Calculated properties

Crystal; Symmetry; System; Functional; Remark; Result
SrMn3(PO4)3; Imma; at 300 K; r2SCAN+U; -; "κph ∥ a 3.5 W/m·K; lattice thermal conductivity κl in the b direction 3.0 W/m·K; c-axis phonon thermal conductivity kph 4.4 W/m·K"
sodalite-type Mg4P6N12S; -; -; DFT (r2SCAN); -; "F_vib including zero-point energy at 50 K 106 meV/atom; F_vib including zero-point energy at 100 K 105 meV/atom; F_vib including zero-point energy at 200 K 101 meV/atom; F_vib including zero-point energy at 298 K 92 meV/atom; F_vib including zero-point energy at 600 K 35 meV/atom; F_vib including zero-point energy at 1000 K -90 meV/atom"
orthorhombic Al5P3Se3; Pmm2, #25; T = 300 K; DFT (r2SCAN); -; "κph ∥ a 25 W/m·K; lattice thermal conductivity κl in the b direction 10 W/m·K; c-axis phonon thermal conductivity kph 12 W/m·K"
Sb4Se3S3; Pmc21; -; HSE06 + SOC; -; "undoped electrical conductivity over relaxation time along the a axis at 900 K 0.0052 ×10¹⁸ per Ω m s; undoped electrical conductivity over relaxation time along the b axis at 900 K 0.0015 ×10¹⁸ per Ω m s; ratio of c-axis electrical conductivity to relaxation time at 900 K without doping 0.00021 ×10¹⁸ per Ω m s"
trigonal Nb3TeI7; P3m1, #156; -; r2SCAN+rVV10 and r2SCAN; -; ⟨ħω_LO⟩ 17 meV
monoclinic LaNbO4; P2/c, #13; T = 600 K; DFT (r2SCAN); -; "ω at 50% κph accumulation (100 nm grains) 87 1/cm; ω at 90% κph accumulation (100 nm grains) 549 1/cm"
rhombohedral MgS; R3m, #160; holes in the valence band; r2SCAN + SOC; -; "Seebeck coefficient S at T = 300 K and doping concentration 1e+18 cm⁻³ 569 μV K⁻¹; Seebeck coefficient S at T = 300 K and doping concentration 1e+19 cm⁻³ 373 μV K⁻¹; Seebeck coefficient S at T = 300 K and doping concentration 1e+20 cm⁻³ 192 μV K⁻¹; Seebeck coefficient S at T = 300 K and doping concentration 1e+21 cm⁻³ 105 μV K⁻¹"
orthorhombic YScO3; Imma, #74; -; DFT (r2SCAN); "has imaginary modes; without LO-TO splitting"; maximum zone-center phonon frequency (no LO-TO splitting) 704 1/cm
rhombohedral Ba3Lu4O9; R3, #146; -; DFT (r2SCAN); signs depend on the cell's orientation; "piezoelectric stress coefficient e11 -0.26 C/m²; piezoelectric stress coefficient e14 0.11 C/m²; piezoelectric stress coefficient e15 0.04 C/m²; piezoelectric stress coefficient e22 0.00 C/m²; piezoelectric stress coefficient e31 0.20 C/m²; piezoelectric stress coefficient e33 0.57 C/m²"
monoclinic NbP2; C2/m, #12; -; HSE06 + SOC; -; "thermoelectric power of the undoped crystal at 300 K 24 μV K⁻¹; thermoelectric power of the undoped crystal at 600 K 19 μV K⁻¹; thermoelectric power of the undoped crystal at 900 K 5 μV K⁻¹"
Gd2CuO4; I4/mmm; O 1s core level, reference: IrO2, in space group 136; DFT (r2SCAN); -; "core-level binding energy referenced to the VBM 528.20 eV; core-level ΔEb -1.80 eV; initial-state CLS -2.86 eV; relaxation contribution to the binding energy shift 1.07 eV"
rhombohedral EuCuO2; R-3m, #166; -; DFT (r2SCAN); -; "wavenumber shift per unit pressure of the highest-lying mode 6.5 cm-1/GPa; mode Grüneisen parameter of the highest-frequency phonon 1.06; minimum phonon Gruneisen parameter with a low-frequency cutoff of 50 cm-1 0.0; bulk modulus of elasticity 104 GPa"